Computed values

Formula  Theory  log₁₀ of the random telegraph noise (RTN) in µV
threefold F in HfO2, 2 nm on 1.07 nm of SiO2 with a dipole of +0.4 V  HSE06 trap levels in a Markov noise model with charge-sheet steps  1.93